Calculated properties

BiIrF8 (space group P21/m) by r2SCAN+rVV10 → Bi 6s electron count per atom (filled states) 1.9, centroid of the occupied Bi 6s PDOS (E_VBM = 0) -7.89 eV, Bi 6p electron count per atom (filled states) 0.9, centroid of the occupied Bi 6p PDOS (E_VBM = 0) -4.68 eV, Ir 5d electron count per atom (filled states) 6.0, centroid of the occupied Ir 5d PDOS (E_VBM = 0) -4.71 eV
ordered CsCeSe1.5S0.5 (space group P3m1) by r2SCAN+rVV10 → Cs 5p electron count per atom (filled states) 6.0, centroid of the occupied Cs 5p PDOS (E_VBM = 0) -9.46 eV, Ce 5d electron count per atom (filled states) 1.7, Ce 4f electron count per atom (filled states) 1.2, centroid of the occupied Ce 4f PDOS (E_VBM = 0) -0.25 eV, Se 4p electron count per atom (filled states) 4.8
MgNiCu2 (space group P4/mmm) by r2SCAN → Ni 3d electron count per atom (filled states) 9.1, occupied Ni 3d band center relative to the Fermi level -1.53 eV, Cu 3d electron count per atom (filled states) 9.8, occupied Cu 3d band center relative to the Fermi level -3.22 eV
C30H24MnN4O8 (space group P-1) by r2SCAN+rVV10 → N 2p electron count per atom (filled states) 3.1, centroid of the occupied N 2p PDOS (E_VBM = 0) -6.10 eV, H 1s electron count per atom (filled states) 0.6, centroid of the occupied H 1s PDOS (E_VBM = 0) -7.37 eV, Mn 3d electron count per atom (filled states) 5.2, centroid of the occupied Mn 3d PDOS (E_VBM = 0) -1.94 eV
Au7In2Ge2 (space group C2/m) by r2SCAN → Ge 4s electron count per atom (filled states) 1.7, occupied Ge 4s band center relative to the Fermi level -8.33 eV, Ge 4p electron count per atom (filled states) 2.6, occupied Ge 4p band center relative to the Fermi level -3.94 eV
RbCuPu2Se4 (space group Cmcm) by r2SCAN+rVV10 → Rb 4p electron count per atom (filled states) 6.0, centroid of the occupied Rb 4p PDOS (E_VBM = 0) -11.19 eV, Cu 3d electron count per atom (filled states) 9.7, centroid of the occupied Cu 3d PDOS (E_VBM = 0) -2.25 eV, Pu 6d electron count per atom (filled states) 2.1, Pu 5f electron count per atom (filled states) 5.3
SrPdIn5 (space group P4/mmm) by r2SCAN → Pd 4d electron count per atom (filled states) 9.3, occupied Pd 4d band center relative to the Fermi level -3.50 eV, In 5s electron count per atom (filled states) 1.2, occupied In 5s band center relative to the Fermi level -5.32 eV, In 5p electron count per atom (filled states) 2.0, occupied In 5p band center relative to the Fermi level -2.87 eV
NiRu3P4 (space group Pm) by r2SCAN → Ni 3d electron count per atom (filled states) 8.8, occupied Ni 3d band center relative to the Fermi level -2.73 eV, Ru 4d electron count per atom (filled states) 7.4, occupied Ru 4d band center relative to the Fermi level -3.23 eV, P 3p electron count per atom (filled states) 3.4, occupied P 3p band center relative to the Fermi level -5.11 eV